Simulation summary

B2SeS (R3m) / r2SCAN+rVV10 / magnetic moment 0.0 μ_B/atom
Ca2SiSe4 (Pnma) / DFT (r2SCAN) / average volume per atom 28 Å³/atom
ordered BaSr1.5Ca0.5MgSi2O8 (P3m1) / r2SCAN+rVV10 / magnetic moment 0.0 μ_B/atom
Na8Mg9Al6SiP16 (Cm) / DFT (r2SCAN) / mass density 2.17 g/cm³ / energy relative to competing phases -3 meV/atom / cohesive energy (E_coh) 3.38 eV atom⁻¹